DFT (PBE) run on Cu2PBr in R3m finished: density of states N(E) averaged over approximately EF ± 0.2 eV = 0.520 states/eV per atom, average band velocity magnitude at EF = 4.269 10⁵ m/s
DFT (r2SCAN) run on NiAl2 in Immm, (001) surface plane, 8.0 Å film finished: density of states N(E) averaged over approximately EF ± 0.2 eV = 0.515 states/eV per atom
DFT (PBEsol) run on theta-Al2Cu in I4/mcm finished: density of states N(E) averaged over approximately EF ± 0.2 eV = 0.337 states/eV per atom
DFT (PBEsol) run on B1 titanium carbide, (001) surface plane, 4.3 Å film finished: density of states N(E) averaged over approximately EF ± 0.2 eV = 0.231 states/eV per atom
DFT (r2SCAN) run on CaSb2 (calcium diantimonide) in P21/m finished: density of states N(E) averaged over approximately EF ± 0.2 eV = 0.161 states/eV per atom
DFT (r2SCAN) run on C54 titanium digermanide, (100) surface plane, 4.9 Å film finished: density of states N(E) averaged over approximately EF ± 0.2 eV = 0.494 states/eV per atom
DFT (PBEsol) run on NiCu in C2/m finished: density of states N(E) averaged over approximately EF ± 0.2 eV = 0.978 states/eV per atom, DOS spin polarization near EF = -32.83 %, maximum local spin moment = 0.214 μB
DFT (r2SCAN) run on AgNiAl in I4mm, (110) surface plane, 4.2 Å film finished: density of states N(E) averaged over approximately EF ± 0.2 eV = 0.545 states/eV per atom
DFT (r2SCAN) run on CrB2 (chromium diboride), slab cut parallel to the (11-20) plane, about 7 Å thick finished: density of states N(E) averaged over approximately EF ± 0.2 eV = 0.455 states/eV per atom, DOS spin polarization near EF = 41.34 %, maximum local spin moment = 1.679 μB
DFT (PBEsol) run on Ni2GeSi in Pmc21, (010) surface, 17.0 Å film finished: density of states N(E) averaged over approximately EF ± 0.2 eV = 0.426 states/eV per atom
PW91 run on MnZnPd2 in Pmmm, (110) surface plane, 9.0 Å film finished: density of states N(E) averaged over approximately EF ± 0.2 eV = 0.390 states/eV per atom, DOS spin polarization near EF = -16.87 %, maximum local spin moment = 4.050 μB
DFT (PBE) run on orthorhombic PtSi in Pnma, (001) surface, 12.0 Å film finished: density of states N(E) averaged over approximately EF ± 0.2 eV = 0.294 states/eV per atom